{"compound": "wurtzite GaN", "system": "O_N-F_i pair, charge +1, spin 1/2, about C1 symmetry, nucleus: Ga with 4 N at 1.94 to 1.95 Å, 1.95 Å from the atom with the most spin", "method": "PBEsol on HSE06 geometries", "remark": "this charge is never the stable one; the isotropic part lacks core polarization", "⁶⁹Ga isotropic hyperfine coupling [MHz]": -67.9, "⁶⁹Ga anisotropic hyperfine parameter b (A∥ = a + 2b) [MHz]": -1.37}